Calculated properties

According to r2SCAN+rVV10, Sr2SnBi2 (space group P4/mbm) has a plasma frequency anisotropy ωp,mid/ωp,max along the principal axes of 1, a total solar absorptance of a smooth, flat surface of 48 %, a daylight transmittance at a film thickness of 10 nm of 35 %, a plasmonic quality factor −ε1/ε2 at 1550 nm of 0.40, a reflectivity R(λ = 1550 nm) of 69 % and a variation of reflectance R with polarisation at 1550 nm of 31 points. At the r²SCAN level, PtMn7N2 (space group No. 123) shows an E_form of -0.48 eV/atom.